Within DFT-r2SCAN, ScReO<sub>5</sub> [Pnma] is found to have a theoretical density of 3.75 g/cm^3 and a cohesion energy of 6.08 eV atom⁻¹. Within r²SCAN+rVV10, BaLu2Se4 [Pnma] is found to have a theoretical density of 6.94 g/cm^3, an energy relative to competing phases of -68 meV/atom and a cohesion energy of 5.42 eV atom⁻¹. Measurements on BaLu2Se4 (Pnma) find a density of 6.97 g/cm³ (CaFe2O4 type, X-ray). Within DFT-r2SCAN, Cs<sub>2</sub>Cd<sub>3</sub>S<sub>4</sub> [C2] is found to have a theoretical density of 4.53 g/cm^3 and a cohesion energy of 2.85 eV atom⁻¹. Within DFT-r2SCAN, SrCaSn [Pnma] is found to have a theoretical density of 3.90 g/cm^3, an energy relative to competing phases of -36 meV/atom and a cohesion energy of 3.19 eV atom⁻¹.